Formula	Space group	Case	Theory	Isotropic HFCC for ¹³C [MHz]	¹³C anisotropic hyperfine parameter b (A∥ = a + 2b) [MHz]	net spin within the atom's Voronoi cell [electrons]	Site-projected net spin of s character (PAW sphere) [electrons]	Site-projected net spin of p character (PAW sphere) [electrons]
4H-silicon carbide	P63mc	oxygen–oxygen complex (O(C)–O(C)), 4H polytype, charge -1, spin 1/2, on the hexagonal site of C and the hexagonal site of C, about C1 symmetry, nucleus: C with 4 Si at 1.87 to 1.94 Å, 1.94 Å from the atom with the most spin	HSE06	36.8	5.13	0.056	0.006	0.026